Simulation summary

Cu2S3SiTeZn (010) (Cm, monoclinic) by RPBE (remark: on (010), next to S and Zn) → dissociative adsorption barrier of gas-phase H2 (RPBE) 1.077 eV, E_TS for H2 dissociation in RPBE 1.08 eV
C3Nb2Ti (010) (Immm, orthorhombic) by RPBE (remark: on (010), next to C and Ti) → dissociative adsorption barrier of gas-phase H2 (RPBE) 0.807 eV, E_TS for H2 dissociation in RPBE 0.81 eV, final-state energy E_FS for H2 dissociation (adjacent fragments, RPBE) 0.77 eV
antiperovskite Co3InN (100) by RPBE (remark: on the Co2N side of (100), next to Co) → dissociative adsorption barrier of gas-phase H2 (RPBE) 0.59 eV, E_TS for H2 dissociation in RPBE 0.59 eV, final-state energy E_FS for H2 dissociation (adjacent fragments, RPBE) 0.46 eV
Cu4Ge (121) (I4/m, tetragonal) by RPBE (remark: on (121), next to Cu) → dissociative adsorption barrier of gas-phase H2 (RPBE) 0.766 eV, E_TS for H2 dissociation in RPBE 0.77 eV, final-state energy E_FS for H2 dissociation (adjacent fragments, RPBE) -0.26 eV
CaH2Rh (101) (P4/mmm, tetragonal) by RPBE (remark: on the CaRhH side of (101), nearest to Rh) → dissociative adsorption barrier of gas-phase H2 (RPBE) 0.18 eV, E_TS for H2 dissociation in RPBE 0.18 eV
ordered Mg0.5Cd0.5Ag (110) (Fm-3m, cubic) by RPBE (remark: on (110), next to Ag and Mg) → dissociative adsorption barrier of gas-phase H2 (RPBE) 1.27 eV, E_TS for H2 dissociation in RPBE 1.27 eV, final-state energy E_FS for H2 dissociation (adjacent fragments, RPBE) 0.54 eV
AsCuHf2 (10-1) (P21/m, monoclinic) by RPBE (remark: on (10−1), next to Cu and Hf) → dissociative adsorption barrier of gas-phase H2 (RPBE) 0.12 eV, E_TS for H2 dissociation in RPBE 0.12 eV, final-state energy E_FS for H2 dissociation (adjacent fragments, RPBE) -0.56 eV
Hf4N5 (001) (I4/m, tetragonal) by RPBE (remark: on (001), next to Hf and N) → dissociative adsorption barrier of gas-phase H2 (RPBE) 0.56 eV, E_TS for H2 dissociation in RPBE 0.56 eV, final-state energy E_FS for H2 dissociation (adjacent fragments, RPBE) 0.11 eV
In2IrLa (010) (Cmcm, orthorhombic) by RPBE (remark: on (010), nearest to In and La) → dissociative adsorption barrier of gas-phase H2 (RPBE) 0.34 eV, E_TS for H2 dissociation in RPBE 0.34 eV
Co2SnAs (P21/c), (010) surface by RPBE (remark: on (010), nearest to Co) → dissociative adsorption barrier of gas-phase H2 (RPBE) 0.198 eV
Nb2S (001) (C2/m, monoclinic) by RPBE (remark: on (001), next to Nb) → dissociative adsorption barrier of gas-phase H2 (RPBE) 0.34 eV, dissociation barrier of adsorbed H2 (RPBE) 0.49 eV, E_TS for H2 dissociation in RPBE 0.34 eV, final-state energy E_FS for H2 dissociation (adjacent fragments, RPBE) 0.22 eV
Ga2Mg7Pd2 (11-1) (C2/m, monoclinic) by RPBE (remark: on (11−1), next to Pd) → dissociative adsorption barrier of gas-phase H2 (RPBE) 0.46 eV, E_TS for H2 dissociation in RPBE 0.46 eV
Co4Ga3Ge (P4/mmm), (001) surface by RPBE (remark: on (001), nearest to Co) → dissociative adsorption barrier of gas-phase H2 (RPBE) 1.13 eV, E_TS for H2 dissociation in RPBE 1.13 eV
PrCuSb2 (P4/nmm), (102) surface by RPBE (remark: on (102), nearest to Pr and Sb) → dissociative adsorption barrier of gas-phase H2 (RPBE) 0.81 eV, E_TS for H2 dissociation in RPBE 0.81 eV, final-state energy E_FS for H2 dissociation (adjacent fragments, RPBE) 0.59 eV
1T-titanium disulphide (0001) (P-3m1, trigonal) by RPBE (remark: on (0001), nearest to S) → dissociative adsorption barrier of gas-phase H2 (RPBE) 2.05 eV, E_TS for H2 dissociation in RPBE 2.05 eV, final-state energy E_FS for H2 dissociation (adjacent fragments, RPBE) 1.43 eV
AsGeTa (001) (P4/nmm, tetragonal) by RPBE (remark: on (001), next to As and Ta) → dissociative adsorption barrier of gas-phase H2 (RPBE) 1.047 eV, E_TS for H2 dissociation in RPBE 1.05 eV, final-state energy E_FS for H2 dissociation (adjacent fragments, RPBE) 0.34 eV